{"compound": "RhTi4Zn", "space_group": "#123", "method": "r2SCAN", "shear modulus G [GPa]": 74.1, "E-modulus [GPa]": 190, "transverse contraction ratio": 0.28, "crystallographic density Dx [g cm⁻³]": 6.36, "bulk modulus of elasticity [GPa]": 143, "universal anisotropy index A^U": 0.79}
{"compound": "C24H22Br6N4O2Pt", "space_group": "P-1", "method": "r²SCAN+rVV10", "shear modulus G [GPa]": 5.9, "E-modulus [GPa]": 15.7, "transverse contraction ratio": 0.33, "crystallographic density Dx [g cm⁻³]": 2.64, "bulk modulus of elasticity [GPa]": 14.5, "universal anisotropy index A^U": 4.9}
{"compound": "B2CLa2Ru2", "space_group": "#12", "method": "r2SCAN", "shear modulus G [GPa]": 48.5, "E-modulus [GPa]": 127, "transverse contraction ratio": 0.31, "crystallographic density Dx [g cm⁻³]": 7.21, "bulk modulus of elasticity [GPa]": 110, "universal anisotropy index A^U": 0.54}
{"compound": "AsCaPd", "space_group": "#109", "method": "r2SCAN", "shear modulus G [GPa]": 29.5, "E-modulus [GPa]": 79.0, "transverse contraction ratio": 0.34, "crystallographic density Dx [g cm⁻³]": 5.74, "bulk modulus of elasticity [GPa]": 78.7, "universal anisotropy index A^U": 0.19}
{"compound": "C3V2Zr2", "space_group": "#12", "method": "r2SCAN", "shear modulus G [GPa]": 119, "E-modulus [GPa]": 300, "transverse contraction ratio": 0.26, "crystallographic density Dx [g cm⁻³]": 6.11, "bulk modulus of elasticity [GPa]": 209, "universal anisotropy index A^U": 0.07}
{"compound": "Fe3CrSn2(PO4)6", "space_group": "R3", "method": "r²SCAN+U", "shear modulus G [GPa]": 48.9, "E-modulus [GPa]": 128, "transverse contraction ratio": 0.31, "crystallographic density Dx [g cm⁻³]": 3.74, "bulk modulus of elasticity [GPa]": 109, "universal anisotropy index A^U": 0.34}
{"compound": "AuGeY2", "space_group": "#38", "method": "r2SCAN", "shear modulus G [GPa]": 49.4, "E-modulus [GPa]": 125, "transverse contraction ratio": 0.26, "crystallographic density Dx [g cm⁻³]": 7.82, "bulk modulus of elasticity [GPa]": 86.9, "universal anisotropy index A^U": 0.40}
{"compound": "AuGa3Sc2", "space_group": "#25", "method": "r2SCAN", "shear modulus G [GPa]": 57.8, "E-modulus [GPa]": 145, "transverse contraction ratio": 0.26, "crystallographic density Dx [g cm⁻³]": 7.66, "bulk modulus of elasticity [GPa]": 95.0, "universal anisotropy index A^U": 0.29}